According to HSE06, tetragonal TaAu (space group P4/nmm) (remark: doubtful: it includes the strain energy of another functional's geometry) has an E_form of -0.08 eV atom⁻¹.